Computed values

With RPA@PBEsol//r2SCAN+rVV10, we obtain for atomic F adsorbed on W(110), with half a layer of O in threefold hollows (2×1) (surface coverage 0.88 /nm²) (remark: not checked against measurements) an electronic adsorption energy ΔE_ads, exothermic negative of -4.14 eV. Calculations on CH2F2 adsorbed on Si(100)-(2×1), with one H on each dimer atom (coverage 0.85 per nm², intact) with HSE06-D3//r2SCAN+rVV10 (remark: not checked against measurements) yield an electronic adsorption energy ΔE_ads, exothermic negative of -0.18 eV. With RPBE//rev-vdW-DF2, we obtain for atomic I adsorbed on Al/Ni-terminated NiAl(110) precovered with 7.5 Cl per nm² (0.94 nm² cell) (remark: the same calculation in rev-vdW-DF2 missed its lab check on clean surfaces) an adsorbate binding energy (negative = attractive) of -1.89 eV and an adsorption energy penalty vs. the clean surface (positive = weaker binding) of 0.25 eV. With RPBE-D3//r2SCAN+rVV10, we obtain for GeH4 on chlorine-terminated monoclinic HfO2(-111) with terminal and bridging Cl densities of 2.3 and 6.9 per nm² (non-dissociative adsorption, θ = 0.76 nm⁻²) (remark: not checked against measurements) an electronic adsorption energy ΔE_ads, exothermic negative of -0.22 eV. Calculations on BuNH2 adsorbed on amorphous Al2O3 with 7.2 OH per nm² (coverage 0.90 per nm², intact) with RPBE-D3//r2SCAN+rVV10 (remark: not checked against measurements; one small patch, and a learned potential made the glass; the surface is metastable, as it has a lower form) yield an electronic adsorption energy ΔE_ads, exothermic negative of -1.61 eV. Calculations on Pt(MeCp)Me3 adsorbed on β-Si3N4(0001) with 6.0 F and 6.0 NH per nm² (coverage 0.67 per nm², intact) with ωB97M-V//r2SCAN+rVV10 (remark: not checked against measurements) yield an electronic adsorption energy ΔE_ads, exothermic negative of -0.66 eV. Calculations on SiBr2 adsorbed on Mo(111) with optB88-vdW//rev-vdW-DF2 (remark: the same calculation in rev-vdW-DF2 missed its lab check) yield an adsorbate binding energy (negative = attractive) of -3.70 eV and a ΔE_form with HBr, SiH4 and H2 gases as the energy reference of -3.97 eV. With optB88-vdW//rev-vdW-DF2, we obtain for SiCl2F2 adsorbed on Si-terminated Mo3Si(110) (remark: the same calculation in rev-vdW-DF2 missed its lab check) an adsorbate binding energy (negative = attractive) of -0.44 eV and a ΔEf [HF(g)/SiH4(g)/HCl(g)/H2(g) reference] of -4.73 eV. With optB88-vdW//rev-vdW-DF2, we obtain for CH3OH/Pt(111) (remark: the same calculation in rev-vdW-DF2 missed its lab check) an adsorbate binding energy (negative = attractive) of -0.61 eV and a ΔE_form with CH4, H2O and H2 gases as the energy reference of 0.54 eV. Calculations on aniline adsorbed on Si0.5Ge0.5(100), with OH on each dimer's Si and H on its Ge, on alternate sides of the row (non-dissociative adsorption, θ = 0.82 nm⁻²) with RPBE-D3//r2SCAN+rVV10 (remark: not checked against measurements; one random arrangement of the alloy) yield an electronic adsorption energy ΔE_ads, exothermic negative of -0.75 eV. Calculations on AlMe3 adsorbed on GaN(0001), with NH2 on three in four of the top Ga atoms and NH3 on the rest (non-dissociative adsorption, θ = 0.95 nm⁻²) with RPA@PBEsol//r2SCAN+rVV10 (remark: not checked against measurements; the slab has an unscreened polarization field; counts from the monomer, though the vapour can be largely dimers) yield an electronic adsorption energy ΔE_ads, exothermic negative of -0.88 eV. With HSE06-D3//r2SCAN+rVV10, we obtain for BCl3 adsorbed on hydroxylated bixbyite In2O3(111), with 3.4 bridging OH per nm² (coverage 0.56 per nm², intact) (remark: not checked against measurements) an electronic adsorption energy ΔE_ads, exothermic negative of -2.60 eV.